Computed values

CuMo₂Ni₃Ti₆ in I4mm, no. 107 by PET-OMat-S (machine-learned potential) => highest zone-centre vibration of the computed cell 283.5 cm⁻¹
F₂O₂Te in P4/mmm, no. 123 by r2SCAN+rVV10 => highest zone-centre vibration of the computed cell 982.4 cm⁻¹
ordered Ga₀.₇₅Al₀.₂₅As in Amm2, no. 38 by GFN1-xTB (tight binding) => highest zone-centre vibration of the computed cell 316.7 cm⁻¹
Cs₂IN₃ in P4/mbm, no. 127 by r2SCAN => highest zone-centre vibration of the computed cell 2092 cm⁻¹
BaIn2TeSe3 in C2 by MACE-MPA-0 (machine-learned potential) => highest zone-centre vibration of the computed cell 215.8 cm⁻¹, energy of mixing from BaIn2Te4 and BaIn2Se4 in the I422 structure 13.48 meV/atom
AlKS₂ in Ama2, no. 40 by r2SCAN => highest zone-centre vibration of the computed cell 541.2 cm⁻¹
Be4TeO3 in P-43m by PET-OMat-S (machine-learned potential) => highest zone-centre vibration of the computed cell 775.2 cm⁻¹
B2 AlIr in Pm-3m by PBEsol => highest zone-centre vibration of the computed cell 347.1 cm⁻¹, Poisson's ratio (Hill average) 0.302, longitudinal speed of sound in a polycrystal 5.413 km/s, transverse speed of sound in a polycrystal 2.881 km/s, elastic Debye temperature 403.8 K
Cu₂LiS₂Se₂V in P2, no. 3 by r2SCAN => highest zone-centre vibration of the computed cell 467.0 cm⁻¹, energy of mixing from LiCu2VSe4 and LiCu2VS4 in the P-42m structure -2.772 meV/atom
AlCu₃Ga₂S₆ in C2/m, no. 12 by LDA => highest zone-centre vibration of the computed cell 461.1 cm⁻¹
Au₂GeSe₄Zn in I4̄, no. 82 by PBEsol => highest zone-centre vibration of the computed cell 243.6 cm⁻¹
ordered Cd₀.₂₅Hg₀.₇₅Te₀.₅Se₀.₅ in C2, no. 5 by r2SCAN => highest zone-centre vibration of the computed cell 176.1 cm⁻¹, energy of mixing from CdHg3Se4 and CdHg3Te4 in the I-42m structure 5.884 meV/atom
In4As3P in Cm by PET-MAD-S 1.6 (machine-learned potential) => highest zone-centre vibration of the computed cell 296.2 cm⁻¹
CsInNbTe₄Tl in I222, no. 23 by r2SCAN => highest zone-centre vibration of the computed cell 269.3 cm⁻¹, energy of mixing from CsTl2NbTe4 and CsIn2NbTe4 in the I-42m structure -3.796 meV/atom
Pd6CuNiZn4 in I4/mmm by SevenNet-l3i5 (machine-learned potential) => highest zone-centre vibration of the computed cell 202.1 cm⁻¹
K4ZnBi2 in R-3m by r2SCAN => highest zone-centre vibration of the computed cell 255.2 cm⁻¹